LAK on r2SCAN geometries run on a-InGaZnO₄ model prepared by cooling at 3 K/ps, Zn atom (bonded to 4 O at 1.91 to 2.00 Å), defect-free, quenched sample 4 (remark: such values missed their lab check; a learned potential made the glass; the sign means little, as η is near 1) finished: quadrupole coupling C_Q of ⁶⁷Zn = 17.1 MHz